First-principles data

When NbO(PO4) (space group P4/n) is calculated with r2SCAN+rVV10, the net moment is 0.00 μB per atom.